DFT results

| crystal | space group | theory | DOS within ~0.2 eV of E_F [states/eV per atom] |
|---|---|---|---|
| GaB3N2Sb2 | R3m | r2SCAN+rVV10 | 0.124 |